DFT results

PBE0-D3(BJ)//ωB97X-D3(BJ) predicts that the gas-phase dissociative electron attachment e⁻ + RuCpH(CO) → RuCp(CO) + H⁻ (remark: not checked against measurements) has a 0 K thermochemical limit for the reaction of 2.30 eV.
PBEsol predicts that a freestanding (110) thin film (t = 1.4 nm) of CoAl (Pm-3m, No. 221) (d = 7 ML, current parallel to [001], T = 300 K) (remark: not checked against measurements) has a G_ball/W (ΔEF = -0.2 eV) of 13.1 G₀/nm, a G_ball/W (ΔEF = -0.1 eV) of 12.6 G₀/nm, a G_ball/W (ΔEF = +0.1 eV) of 11.2 G₀/nm and a G_ball/W (ΔEF = +0.2 eV) of 11.4 G₀/nm.
ωB97M-V//ωB97X-D3(BJ) gives the gas-phase dissociation PHEt⁻ → PH⁻ + C2H5 (remark: not checked against measurements) a ΔE of dissociation at 0 K of 2.76 eV.
r²SCAN+rVV10 gives SiH2I2 on clean Ir(111) (coverage 0.98 per nm², reacted: split into SiH (on Ir), H (on Ir) and 2 × I (on Ir), 1 Si-H and 2 I-Si bonds opened) (remark: this method missed its lab check; other products may be lower) a reactive adsorption energy from the gas (negative if exothermic) of -5.22 eV.
r2SCAN gives an O atom (bonded to 2 In and 2 Zn; 3.47 Å from the defect) at an O vacancy holding one H (charge -1; as H on metal; the missing O was bonded to 2 In, 1 Ga and 1 Zn; nearest metals Ga at 2.0 Å, In at 2.2 Å, In at 2.2 Å, Zn at 2.3 Å and In at 3.4 Å) in amorphous In-Ga-Zn oxide (In:Ga:Zn = 5:1:3) (remark: such values missed their lab check; a learned potential made the glass; it may ionize in a larger cell; metals trap two of the electrons, and in HSE06 such forms are almost never as stable as charge +1) a ¹⁷O quadrupolar coupling constant C_Q of 2.59 MHz and an EFG asymmetry parameter η of 0.60.
ωB97X-D3(BJ) gives gaseous PO(OMe)2⁻ (singlet, anion of: dimethoxooxophosphorus) a distance from the P centre to the nearest ligand O atom of 1.516 angstrom, a longest P(center)–O(ligand) distance of 1.719 angstrom, a smallest oxygen–phosphorus–oxygen angle of 98 ° and a largest ∠O–P–O of 106 °.
r²SCAN with spin–orbit coupling + Boltzmann transport with a constant relaxation time predicts that Ta5Ge3 (I4/mcm, No. 140) (DFT-r2SCAN optimised crystal structure) (remark: the same calculation in r2SCAN missed its lab check on Hall coefficients for a constant mean free path; the mean Hall coefficient's sign depends on the scattering that is assumed) has an ordinary Hall coefficient for B ∥ a and ωcτ ≪ 1 at 295 K (RH < 0 for electrons) of -24.9 ×10⁻¹⁰ m³/C, a RH (ordinary, B → 0, B ∥ c, T = 295 K, negative if electron-like) of -9.25 ×10⁻¹⁰ m³/C and an orientationally averaged weak-field ordinary Hall coefficient at 295 K of -19.7 ×10⁻¹⁰ m³/C.
r²SCAN+rVV10 gives one He atom in glassy ZrO2 (diffusion bottleneck of a single cell, in an Zr4O4 ring, centered 0.52 Å from the closest atom of the guest-free glass, closest contact d(He–O) = 2.23 Å) (remark: not checked against measurements; a learned potential made the glass; bonds of the glass change) a permeation barrier (highest point on the lowest-barrier path through the glass, relative to the free gas) of 1.93 eV, an activation energy for diffusion, from the most stable site to the top of the easiest path through the glass of 1.74 eV and a zero-point energy (ZPE) correction to the energy barrier for permeation of 0.06 eV.
LAK + Landauer transport gives C at the asymmetric 52.2° grain boundary (3 -4 0)/(2 -11 10) (Σ75) in CsCl-type NiAl (lowest arrangement found, 4.88 solute atoms per nm²) (remark: the same calculation in r2SCAN missed its lab check on pure metals' clean boundaries; the solute changed the boundary's structure; a lower structure may exist; may not be converged) a change in specific resistance relative to the clean grain boundary of 0.248 fΩ m², a resistance–area product (RA) of 1.03 fΩ m², a ⟨R⟩ for electrons impinging from the (3 -4 0) grain of 51.1 %, a ⟨R⟩ for electrons impinging from the (2 -11 10) grain of 51.6 % and a ballistic Landauer conductance per unit area of 0.5007 ×10¹⁵ S/m².
DD-PBE0 gives a substitutional chlorine impurity (Cl_O) in amorphous In-Ga-Zn-O of composition In:Ga:Zn = 1:3:6 (where the host O had bonds of 1.83 Å to Ga and 1.94, 1.94 and 2.40 Å to Zn, Fermi level at the bottom of the conduction band, with respect to 1/2 Cl2 and 1/2 O2) (remark: a learned potential made the glass; not checked against measurements; one site in one model) a formation energy at charge +1 of 2.82 eV.
r2SCAN predicts that Gd/Ta co-substituted Pca2₁ HfO2 (Gd on 6.25% of cation sites, Ta on 6.25% of cation sites) (zero external stress, random alloy modelled by one Hf28Gd2Ta2O64 SQS) (remark: not checked against measurements) has a mean optical dielectric constant of 4.75.
r²SCAN+rVV10 gives the band of the antisymmetric C-H stretch of CH3 bonded to N (the lower in wavenumber of 2 such; one mode per cell) at the reacting site after the step O-H* + SiMe2(NMe2)2 → O-SiMe2(NMe2)* + HNMe2 on hydroxylated monoclinic HfO2(-111), with 2.3 terminal OH and 2.3 bridging OH per nm² (1.3 nm² cell) (remark: not checked against measurements; the product may have lower forms) an infrared band strength per cell for out-of-plane polarisation of 6.9 km/mol.
a collision-limit estimate on r²SCAN-D4//PBE0-D3(BJ) predicts that the gas-phase reaction [Lu(OMe)3]2 → 2 Lu(OMe)3 (remark: not checked against measurements) has a log10 of an upper bound on the high-pressure rate constant in s⁻¹ at 200 °C of -9.7, a log10 of an upper bound on the high-pressure rate constant in s⁻¹ at 300 °C of -4.2 and a log10 of an upper bound on the high-pressure rate constant in s⁻¹ at 400 °C of -0.4.
DD-PBE0 on HSE06 geometries predicts that Ge on a lattice site complexed with a C interstitial defect in Si (charge +1, spin 1/2, about Cs symmetry, nucleus: Ge with 4 Si at 2.41 to 2.50 Å, part of the defect, 3.81 Å from the atom with the most spin) (remark: sensitive to the k-mesh) has a net unpaired spin inside the atomic Voronoi polyhedron of 0.001 electrons.
HISS predicts that a substitutional C impurity at the N site in beta-Si3N4 (3-fold Si-coordinated N site, mean distance 1.73 Å, total magnetic moment 1 μB for q = 0 and 0 μB for q = -1, metastable configuration for q = -1) (remark: such values missed their lab check) has a PL band width W(0 K) for electron capture by the 0 state of 0.68 eV and an emission linewidth at 0 K for hole capture by the -1 charge state of 0.67 eV.
PBEsol predicts that the band of the bend of OH bonded to two Al (the higher in wavenumber of 2 such; 4 modes per cell) at the reacting site before the step O-H* + Hf(OMe)4 → O-Hf(OMe)3* + MeOH on hydroxyl-terminated α-Al2O3(0001) (15.3 μ-OH/nm²) (A_cell = 1.4 nm²) (remark: not checked against measurements) has an infrared band strength per cell for out-of-plane polarisation of 31 km/mol.
r²SCAN+rVV10 predicts that single cadmium atom on free-standing graphene with a four-atom vacancy centred on one C with its three neighbours, its 6 edge atoms each bonded to one H (where the adatom comes to rest) has a Bader effective charge of Cd, positive for electron loss of 0.04 e, a m_Hirshfeld(Cd) of 0.00 μ_B, a net spin moment of 2 μ_B and a minimum Cd–C separation of 3.48 angstrom.
PW6B95-D3(BJ)//ωB97X-D3(BJ) predicts that the gas-phase reaction CH3C(O)OH + SiH(OSiH3)3 → H2 + Si(OSiH3)3(OC(O)(CH3)) (second reactant: a molecular model of a hydride; surface modeled: silica) (remark: not checked against measurements) has a Δ‡H at 298 K (singlet PES, referenced to separated reactants) of 76.3 kJ/mol.
LDA on r²SCAN+rVV10 geometries gives a free-standing Hf0.5Zr0.5O2 slab (parent phase: tetragonal P42/nmc, orientation: (100), cation layers: 12) (clean slab, Hf and Zr on alternating planes, indexed to a 3.6 × 3.6 × 5.2 Å bulk cell) (remark: not checked against measurements) a ΔE_bulk of the parent phase relative to the m-phase (P21/c) of 84.5 meV per cation.
optB88-vdW//r²SCAN+rVV10 gives a full inhibitor layer of iodoethane (bound by EtI → C2H4* + I* + ½ H2) on clean ruthenium (0001) surface (inhibitor coverage 2.5 nm⁻² (molecules), 1.57 nm² cell) (remark: r2SCAN+rVV10 missed its lab check on layers' densities and losses; the first product reacted further) a layer-averaged reaction energy per molecule of -2.60 eV and a reaction energy for returning the most weakly bound molecule to the layer of -2.60 eV.
r²SCAN+rVV10 gives one Ta atom on free-standing monolayer 1H-MoS2 with O in place of both S atoms of one column (remark: not checked against measurements; a lower state that displaces an atom of the sheet isn't counted) a through-sheet diffusion barrier from the deepest site of 2.97 eV.
PBEsol gives KIn4 (I4/mmm, No. 139) (DFT-r2SCAN optimised crystal structure) a specific Sharvin conductance, (001) plane of 0.203 ×10¹⁵ S/m², a specific Sharvin conductance, (100) plane of 0.407 ×10¹⁵ S/m², a specific Sharvin conductance, (110) plane of 0.389 ×10¹⁵ S/m², a specific Sharvin conductance, (101) plane of 0.390 ×10¹⁵ S/m² and a specific Sharvin conductance, (111) plane of 0.378 ×10¹⁵ S/m².
r²SCAN+rVV10 gives a parallel bilayer of GaS on H-MoTe2 midway between AbA BccB and AbA CaaC stacking (stacking written from the bottom layer up, anion sites capitalized, lattice mismatch fully accommodated by strain) (remark: not checked against measurements) an energy relative to AbA BccB stacking of 18.76 meV per unit cell, a distance from the top atomic plane of the lower layer to the bottom atomic plane of the upper layer of 3.529 angstrom and an out-of-plane potential difference (top minus bottom, in vacuum) of 32.6 mV.
HSE06-D3(BJ) predicts that the band of the antisymmetric Al-N stretch of NH bonded to three Al (mixed with the skeletal bend at NH bonded to three Al; one mode per cell) at the reacting site after the step N-H* + HfCl4 → N-HfCl3* + HCl on saturated AlN(10-10) with one Al–NH2 bond per topmost Al and one N–H bond per topmost N (A_cell = 0.9 nm²) (remark: not checked against measurements; the product may have lower forms; less sure, as it couples to atoms that were held) has an infrared band strength per cell for out-of-plane polarisation of 0.2 km/mol.